## zinc-blende AlSb(100) on zinc-blende ZnTe(100), fit 2
r2SCAN+rVV10 with HSE06 band edges results
remark: this method missed its lab check
barrier height for electrons going from ZnTe to AlSb: -0.41 eV